Computed values

Ru(10$\bar{1}$0) (clean surface), ordered monolayer of the thiol C8H18S (R-SH → RS* + ½ H2, R = octyl) / BEEF-vdW on rev-vdW-DF2 geometries (remark: this kind of calculation missed its lab check) / optimal packing density in terms of energy per molecule, comparing 3.49 and 4.36: 4.36 molecules/nm²
m-HfO$_{2}$($\bar{1}$11), bare before treatment, with S on O sites at 0.8 nm⁻², recoil ejection of Hf from the surface, kick along the outward normal to the Hf atom, which has 5 Hf-O and 1 Hf-S bonds to the surface and lies 1.13 Å below the highest atom, 1.31 nm² cell at 0 K / r2SCAN molecular dynamics (remark: not checked against measurements; it passes close to another atom; from the kinematics of one elastic head-on hit from behind, so not a sputtering threshold) / minimum He ion energy needed to transfer the threshold recoil energy: 202 eV / minimum Ne ion energy needed to transfer the threshold recoil energy: 47.4 eV / minimum Ar ion energy needed to transfer the threshold recoil energy: 29.0 eV / minimum Kr ion energy needed to transfer the threshold recoil energy: 19.9 eV / minimum Xe ion energy needed to transfer the threshold recoil energy: 17.7 eV / threshold incident electron energy E$_{th}$ for knock-on ejection: 793 keV
reactant complex of the gas-phase abstraction Ti(N(CH3)2)2Cl2 + NH2 → Ti(CH3NCH2)(N(CH3)2)Cl2 + NH3, doublet / r2SCAN-D4//ωB97X-D3(BJ) (remark: not checked against measurements) / enthalpy at 298 K with respect to the infinitely separated reactants: -48.1 kJ/mol
SiF* dissociation to F* and Si* on CoSi$_{2}$(110) with mixed Co/Si termination / RPBE//rev-vdW-DF2 / forward activation barrier from the adsorbed reactant: 1.68 eV
adsorbed Rh(C$_{2}$H$_{4}$)$_{2}$(acac) on rhodium (111) carrying 7.6 O adatoms/nm², 1.57 nm² cell, acac: acetylacetonate / r2SCAN+rVV10//rev-vdW-DF2 (remark: the same calculation in rev-vdW-DF2 missed its lab check on clean surfaces; the layer has a lower arrangement that the search missed; the slab's lower magnetic state isn't used) / adsorption energy ΔE$_{ads}$ (exothermic negative): -1.89 eV
amorphous-phase LaAlO$_{3}$, one Kr atom, at one cell's bottleneck, in a ring of 2 Al, 2 La and 4 O atoms, centred 2.11 Å from the nearest atom of the undisturbed glass, closest contact Kr to O 2.54 Å / transition-state theory on r2SCAN+rVV10 (remark: not checked against measurements; a learned potential made the glass; bonds of the glass change; a lower path may be missing; uncertain by an order of magnitude or more; a real film may be far more permeable) / log10 of that cell's dilute-gas permeability in mol/(m s Pa) at 25 °C: -92.5 / log10 of that cell's dilute-gas permeability in mol/(m s Pa) at 200 °C: -63.7 / log10 of that cell's dilute-gas permeability in mol/(m s Pa) at 400 °C: -49.2
cubic SrTiO$_{3}$, Al$_\text{Ti}$, with the pure elements as reservoirs / hybrid DFT (HSE06) (remark: a hybrid suits this metal reservoir poorly; not checked against measurements) / ΔE$_{f}$(q = +1) with the Fermi energy at the VBM: 2.51 eV
TiO$_{2}$(001) (anatase, hydroxylated, terminal OH at 4.7 nm⁻²), Cl atom (in Cl2HOTi; bonded to Ti; one of 2 alike) of the adsorbed product of the step O-TiCl3* + H2O → O-TiCl2(OH)* + HCl (earlier: TiCl4 binds at O-H and loses Cl as HCl), coverage 0.78 per nm² / HSE06 ΔSCF on r2SCAN+rVV10 geometries (remark: not checked against measurements; the real surface's full reconstruction is left out; the product may have lower forms) / Cl 2p3/2 binding energy minus that of Cl bonded to Ti in gaseous TiCl$_{4}$: -1.68 eV
prereaction complex for gas-phase formation of Al(CH₃S)Cl₂ and HCl from AlCl₃ and CH₃SH by protonolysis, singlet / ωB97X-D3(BJ) / H–Cl distance (bond formed in the reaction): 3.33 Å / Mayer bond index of the H-Cl bond that the reaction creates: 0.00
Ge$_{4}$SeS$_{3}$ [P$\bar{1}$, #2], B$_\text{S}$, an ordered alloy, on the 2i site with 3 Ge neighbours at a mean 2.43 Å / DD-RSH-CAM (remark: this charge state isn't settled) / d$_{NN}$(B–Ge) at q = -1: 2.09 Å / B off-site displacement, q = -1: 0.26 Å / d$_{NN}$(B–Ge) at q = -3: 2.10 Å / B off-site displacement, q = -3: 0.19 Å
a-InGaO (In:Ga = 1:2), O atom (bonded to 3 Ga; 2.87 Å from the defect) at an O vacancy holding one H (charge +1; as H on metal; the missing O was bonded to 1 In and 3 Ga; nearest metals Ga at 1.9 Å, Ga at 1.9 Å, Ga at 2.2 Å, In at 2.3 Å and Ga at 3.4 Å) / DFT (r2SCAN) (remark: not checked against measurements; a learned potential made the glass; without the cell's charged background, about 0.2 eV higher per unit of positive charge; with the core hole its sign may differ) / O 1s BE shift (initial state only) vs. mean O BE of the defect-free film: -0.36 eV / initial-state oxygen 1s core-electron binding energy minus that of the same atom without the defect: 0.01 eV
VN [P$\bar{6}$m2, #187], La$_\text{V}$ / RPBE on r2SCAN geometries (remark: not checked against measurements) / heat of solution of lanthanum (references: bulk La and bulk V): 6.89 eV
bismuth cluster containing 6 atoms, supported on platinum(111), lowest form found, unreacted with the surface / r2SCAN+rVV10 (remark: this method missed its lab check; a larger cell may hold a lower, longer shape; the program warned about an electronic state) / E$_{b}$/n relative to isolated adatoms (positive = attractive): -0.59 eV / energy to remove one atom from the cluster as an isolated adatom: -1.20 eV / per-atom atomization energy of the supported cluster, to free atoms and the bare surface: 4.03 eV / E$_{frag}$ (4 + 2 atoms, fragments adsorbed): -1.65 eV / E$_{frag}$ (3 + 3 atoms, fragments adsorbed): -1.41 eV
Si(100) p(2×2) with buckled dimers and no adsorbates, reaction SiH2(NHtBu)2 → SiH2(NHtBu)* + NHtBu* (dissociative adsorption), 1.18 nm² cell / r2SCAN+rVV10 (remark: its k-points omit Γ, so the gap may be too wide) / vacuum-referenced highest occupied level of the unreacted slab: -5.35 eV / E$_{LUMO}$ − E$_{vac}$ of the slab before reaction: -4.91 eV
amorphous indium gallium zinc oxide with an atomic ratio of In:Ga:Zn = 1:3:2, O atom (neighbours Ga at 1.82 Å (which has 4 O), Zn at 2.04 Å (5 O), In at 2.11 Å (6 O)), defect-free, quenched sample 5, 1 eV broadening, energy scale calibrated to ZnO's measured peak / r2SCAN with a full core hole (remark: such values missed their lab check; a learned potential made the glass) / energy of the 5th of 5 peaks in the oxygen K-edge X-ray absorption spectrum: 547.2 eV
wurtzite CdSe (P63mc) with I on 1.39% of the Se sites (2.4×10²⁰ cm⁻³), periodic array of neutral dopants, at the undoped r2SCAN+rVV10 lattice, no spin-orbit coupling / LAK on r2SCAN geometries (remark: not checked against measurements) / rigid-band E$_{F}$ − E$_{CBM}$ of the pure host at equal electron concentration: 0.740 eV / Fermi-level DOS of the undoped crystal in the rigid-band approximation (RBA) at the same electron density n: 6.9e+20 per eV per cm³
Au [Fm-3m], Be on Au's site / RPBE on r2SCAN geometries (remark: not checked against measurements) / dissolution energy of Be, referenced to bulk Be: 0.37 eV
one zirconium atom on an unsupported 1T-TiS$_{2}$ monolayer with two sulfur vacancies, one on each side, at the closest possible distance / RPBE on r2SCAN+rVV10 geometries (remark: not checked against measurements; the empty opening is metastable; a trap on the path costs more to leave) / cross-layer diffusion barrier starting at the landing site: 0.85 eV
a-InGaO (In:Ga = 1:5), O atom (of a hydroxyl; neighbours Ga at 1.88 Å (which has 5 O), Ga at 1.88 Å (4 O); H at 0.971 Å; 0.97 Å from the defect) at interstitial H (charge +1; as a hydroxyl; nearest metals Ga at 2.4 Å, Ga at 2.5 Å, Ga at 2.7 Å, Ga at 2.7 Å and In at 3.5 Å) / LAK ΔSCF on r2SCAN geometries (remark: a learned potential made the glass; includes a lasting rearrangement of the glass; without the cell's charged background, about 0.2 eV higher per unit of positive charge) / O 1s XPS binding energy shift vs. the mean over O atoms in the defect-free film: 2.10 eV
Pt diffusion along the coincidence interface of Cu(111) with bcc Ta(110), matched at 14:10 surface cells, rotated by 10.2°, Ta strained by 3.1% and -2.7% / RPBE (remark: the same calculation in r2SCAN missed its lab check; an idealized interface; may depend on the cell's width) / activation energy for migration of the Pt–vacancy pair on Cu sites along [$\bar{1}$01]: 1.00 eV / activation energy for migration of the Pt–vacancy pair on Cu sites along [1$\bar{2}$1]: 1.00 eV
Sc(Me-amd)Cp2 adsorbed on Al/Sc-terminated Al3Sc(111) precovered with 2.0 Me-amd per nm², 2.03 nm² cell, Me-amd: N,N'-dimethylacetamidinate / r2SCAN+rVV10//rev-vdW-DF2 (remark: the same calculation in rev-vdW-DF2 missed its lab check on clean surfaces; it binds differently on the clean surface) / weakening of adsorption relative to the clean surface (positive if weaker): 0.39 eV
SiN(C(CH3)(NCH3))(CH3) adsorbed on Ni/Si-terminated NiSi(010) (axes b < a < c) / optB88-vdW//rev-vdW-DF2 (remark: the same calculation in rev-vdW-DF2 missed its lab check) / formation energy (gas-phase reference states: CH$_{4}$, NH$_{3}$, SiH$_{4}$, H$_{2}$): 2.18 eV
Ta(110) (clean surface), ordered monolayer of the phosphonic acid C11H25O4P (R-PO(OH)2 → RPO3H* + ½ H2, R = 11-hydroxyundecyl) / r2SCAN+rVV10 on rev-vdW-DF2 geometries (remark: this kind of calculation missed its lab check) / surface coverage that minimizes the energy per molecule (out of 3.72, 4.35 and 5.21): 3.72 molecules/nm²
initially bare Mo(100), then modified (added Cl: 10.1 per nm²), recoil ejection of Cl from the surface, kick along the outward normal to the Cl atom, which has 2 Cl-Mo bonds to the surface and is outermost, 0.79 nm² cell at 0 K / PBEsol on r2SCAN geometries (remark: the same calculation in r2SCAN missed its lab check on differences between elements' cohesive energies) / E$_{removal}$ (neutral Cl to infinite separation, unrelaxed): 4.21 eV
the aqueous cleavage of the Si-Si bond of Si(SiH3)3-SiH3 (a cluster model of silicon) by HF with H3O⁺, 3 further explicit waters, etchant at 1 mol/L, its parts already together, direct path with no adduct / ωB97M-V/SMD//B3LYP-D4 (remark: this method missed its lab check; the change with temperature is unreliable) / free energy of activation ΔG$_{act}$ (80 °C, max. rise from reactants or any prior minimum): 180.8 kJ/mol / log₁₀(k$_{TST}$/s⁻¹) per bond (80 °C, [preassociated etchant] = 1 M): -13.9
third intermediate along the aqueous HF etching pathway of silicon nitride, modeled as Si-N bond cleavage in the SiF$_{3}$-NHSiH$_{3}$ cluster, 2 further explicit waters, etchant at 1 mol/L, associative path; at this point: adduct / ωB97M-V/SMD//B3LYP-D4 / Si(central)–N(leaving) Wiberg index: 0.43 / net atomic charge of the silicon centre from intrinsic atomic orbitals: 1.99 e / IAO charge on the leaving N: -0.94 e / Wiberg bond order (WBO) of the new silicon–oxygen bond: 0.40
a-InZnO (In:Zn = 1:2), 9 O atoms (those within 4 Å of the defect) at interstitial H (charge -1; as H on metal; nearest metals Zn at 1.6 Å, In at 2.2 Å, Zn at 2.4 Å, In at 3.1 Å and Zn at 3.1 Å) / DFT (r2SCAN) (remark: not checked against measurements; a learned potential made the glass; usually not the lowest form at this charge; without the cell's charged background, about 0.2 eV higher per unit of positive charge) / mean initial-state chemical shift in O 1s binding energy with respect to the same sites in the defect-free host: -0.02 eV
an intermediate of the gas-phase ligand exchange SnH2Cl2 + AlH3 → SnH3Cl + AlH2Cl, singlet, with both the old and the new bonds / ωB97X-D3(BJ) / entropy change from the isolated reactants at 298 K and 1 bar: -139.5 J/(mol K) / additional inter-reactant Sn–Al bond distance: 3.18 Å / Sn–Al Mayer BO (additional inter-reactant bond): 0.15 / overall charge on the first reactant's atoms by Hirshfeld (stockholder) partitioning: 0.13 e
AlN:Ga,Gd (12.5 and 12.5 cat%, respectively), layered hexagonal structure with the layers fixed flat, stress-free, one quasi-random Al36Ga6Gd6N48 cell / HSE06 on r2SCAN+rVV10 geometries (remark: not checked against measurements; 4f levels left out) / VBM relative to wurtzite, aligned at the anions: 0.95 eV / shift of the conduction band minimum from its wurtzite-phase value, referenced to the anions: 0.02 eV
Ti substituting for Co at the coincidence interface of Si-terminated CoSi2(111) with Si-terminated 3C-SiC(111), most stable site, one solute atom per 1.10 nm², matched at 9:13 surface cells, rotated by 13.9°, SiC strained by 1.5% and 1.5% / DFT (r2SCAN) (remark: an idealized interface, with no sites tried inside the SiC) / distance between the titanium solute and its closest silicon neighbor: 2.41 Å / distance between the titanium solute and its closest carbon neighbor: 2.45 Å / atoms-in-molecules (AIM) charge of the Ti solute atom: 1.29 e / Hirshfeld magnetic moment of the titanium solute: 0.00 μB / titanium solute atomic volume from Voronoi analysis: 15.0 Å³
a shorted capacitor of wurtzite Al0.67Sc0.33N (0001) between Mo(110) electrodes, 8 cation planes thick, ordered alloy with zigzag chains of the rarer cation, bcc Mo strained to fit the film, abrupt single-domain model, with 1/3 N removed and 1/3 O added for each outermost cation at its top interface / RPBE on r2SCAN+rVV10 geometries (remark: not checked against measurements) / ferroelectric modulation of the two-interface mean electron barrier (P↑ minus P↓): -0.29 eV / up-polarity energy with respect to down polarity: -0.19 J/m2
gas-phase ligand exchange Ir(cod)Cp + Al(CH3)3 → Ir(CH3)(cod) + Al(CH3)2Cp, cod: 1,5-cyclooctadiene / PBE0-D3(BJ)//ωB97X-D3(BJ) (remark: not checked against measurements; the saddle lies below the separated products; part of the path wasn't followed, so the barrier may be higher) / enthalpy of the singlet transition state relative to the separated reactants at 298 K: 33.8 kJ/mol